Crystal; Space group; System; Method; Remark; Result
decomposition of surface-bound CH2C(C)CH2 to surface-bound CH2C(C)CH and hydrogen adatom on Ru(0001); -; -; rev-vdW-DF2; not checked against measurements; Δ_rE for separately adsorbed species 0.10 eV
4H-SiC; P63mc; Au dopant on a Si site, 4H crystal, h site of the Si sublattice, uncharged defects, spin 2S = 3, n_def = 1×10²⁰ cm⁻³; HSE06 (partly with r²SCAN force constants) + T-matrix and Boltzmann transport; "the same calculation in r2SCAN missed its lab check; leaves out scattering by the defect's spin or reorientation; from a small supercell, whose images affect the defect strongly"; "average mass-only phonon-defect scattering rate at 2 THz 4.3 ns⁻¹; average mass-only phonon-defect scattering rate at 3 THz 56 ns⁻¹; average mass-only phonon-defect scattering rate at 4 THz 770 ns⁻¹; average mass-only phonon-defect scattering rate at 6 THz 130 ns⁻¹; average mass-only phonon-defect scattering rate at 8 THz 63 ns⁻¹; average mass-only phonon-defect scattering rate at 12 THz 69 ns⁻¹"
wet-etch step in which aqueous HF cleaves the Si-Si bond of the Si(GeH3)(SiH3)(OH)-SiH3 cluster representing SiGe; -; 3 additional explicit water molecules, 1 M etchant, associative mechanism; ωB97M-V/C-PCM//B3LYP-D4; this method missed its lab check; "Gibbs free energy barrier at 25 °C (largest rise from the reactants or any preceding minimum) 105.1 kJ mol⁻¹; log10 of the per-bond transition state theory rate in s⁻¹ at 25 °C in 1 M etchant -5.6"
O-vacancy defect near the interface of an amorphous HfO2 film on amorphous In2O3; -; 6.5 Å into the amorphous In2O3 from interface 1, total charge +1, reaction: H in the O vacancy → the vacancy + H on a nearby anion; r²SCAN; "one path at one site in one model; only H's modes are counted; not checked against measurements"; "ZPE correction to E_a,fwd with ordinary hydrogen (protium) -0.041 eV; zero-point vibrational energy (ZPVE) correction to the forward barrier height, deuterium case -0.029 eV; zero-point correction to the reverse barrier with hydrogen -0.185 eV; zero-point energy correction to the reverse barrier for deuterium -0.131 eV; ZPE correction to the reaction energy (H) 0.144 eV; reaction ZPE change, products minus reactants, with D 0.102 eV"
a-In–Ga–Zn–O with cation ratio In:Ga:Zn = 4:1:1; -; "H atom (of a hydroxyl; nearest O at 0.980 and 1.79 Å; its O has In at 2.13 Å (which has 5 O), In at 2.37 Å (5 O), In at 2.45 Å (6 O)) at interstitial H (charge -1; as a hydroxyl; nearest metals In at 2.4 Å, Zn at 2.5 Å, In at 2.5 Å, In at 2.8 Å and In at 2.9 Å)"; HSE06 on r²SCAN geometries; "such values missed their lab check, which had only other elements; a learned potential made the glass; metals trap two of the electrons, and in HSE06 such forms are almost never as stable as charge +1; includes a lasting rearrangement of the glass"; "quadrupolar coupling C_Q(²H) 0.249 MHz; asymmetry parameter of the nuclear quadrupole interaction 0.05"
Al(C2H5)F2 on Al/Ir-terminated IrAl(110); -; -; detailed balance with unit sticking on r²SCAN+rVV10//rev-vdW-DF2; the same calculation in rev-vdW-DF2 missed its lab check on binding energies; "base-10 logarithm of the desorption rate constant in s⁻¹ at 200 °C -6.7; base-10 logarithm of the desorption rate constant in s⁻¹ at 300 °C -2.4; base-10 logarithm of the desorption rate constant in s⁻¹ at 400 °C 0.6"
aqueous acid–base equilibrium [Zr(OH)4(H2O)2] ⇌ H⁺ + [Zr(OH)5(H2O)]⁻; -; -; PBE0-D3(BJ)/SMD//B3LYP-D4 with no outer waters and a literature proton hydration energy; "the same calculation in ωB97M-V/SMD missed its lab check; the method's mean absolute error on like measurements is 4.1 log units"; −log₁₀ K_a (T = 25 °C) 12.0
amorphous In-Ga-Zn oxide (In:Ga:Zn = 2:1:1); -; O atom (neighbours In at 2.05 Å (which has 5 O), In at 2.14 Å (6 O), In at 2.20 Å (6 O)), defect-free, quenched sample 1, 1 eV broadening, energy scale calibrated to ZnO's measured peak; r²SCAN with a full core hole; "not checked against measurements; a learned potential made the glass"; "O K-edge XANES peak height (absolute cross section, peak 1 of 3) 1.18 Mb; O K-edge XAS peak cross-section (peak 2 of 3) 0.66 Mb; maximum cross-section of the 3rd of 3 peaks in the O K-edge absorption spectrum 0.39 Mb"